At the r2SCAN meta-GGA level, Al2LaYO6 (R32) (1 + 1 superlattice) (remark: doubtful: it includes the strain energy of another functional's geometry) shows a formation energy of -3.58 eV per atom. According to GGA-PBE, MnCoPtNi (P4/mmm) has a formation energy of -0.11 eV per atom. According to MACE-MPA-0+D3(BJ) (machine-learned potential), In₂Al₂AsSb₃ (Pmm2) has a formation energy of -0.10 eV per atom. At the r2SCAN meta-GGA level, TiMoSe4 (P-6m2) (remark: doubtful: it includes the strain energy of another functional's geometry) shows a formation energy of -0.94 eV per atom.